r²SCAN gives GaZn₄Ni₅ (space group P4/mmm, no. 123) an unscreened Drude ħω_p of 6.02 eV, a minimum unscreened plasma energy over polarizations of 5.17 eV, a lowest plasmon energy of 14.94 eV, a plasmonic FOM (−Re ε/Im ε) at 633 nm of 0.60, a solar absorptance of an opaque sample of 37 % and a daylight transmission at 10 nm thickness of 38 %. r²SCAN gives Ga₂Zr₂La (space group I4/mmm, no. 139) an unscreened Drude ħω_p of 3.96 eV, a minimum unscreened plasma energy over polarizations of 3.73 eV, a lowest plasmon energy of 13.55 eV, a solar absorptance of an opaque sample of 47 %, a daylight transmission at 10 nm thickness of 28 % and a hyperbolic bandwidth of 0.00 eV. r²SCAN gives Y6BS5 (space group C2/m) an unscreened Drude ħω_p of 4.48 eV, a minimum unscreened plasma energy over polarizations of 4.36 eV, a plasmonic FOM (−Re ε/Im ε) at 633 nm of 0.06, a solar absorptance of an opaque sample of 53 %, a daylight transmission at 10 nm thickness of 64 % and a ⟨ε_2^inter⟩ (800–2500 nm) of 5.4. r²SCAN gives PdAg6Zn10 (space group P-31m) an unscreened Drude ħω_p of 6.10 eV, a minimum unscreened plasma energy over polarizations of 5.48 eV, a lowest plasmon energy of 10.47 eV, a plasmonic FOM (−Re ε/Im ε) at 633 nm of 1.0, a solar absorptance of an opaque sample of 22 % and a daylight transmission at 10 nm thickness of 23 %.